Calculated properties

formula	symmetry	system	method	computed band gap [eV]
Nb$_{4}$Rh (0001)	#166	13.8 Å thin film	HSE06	0.0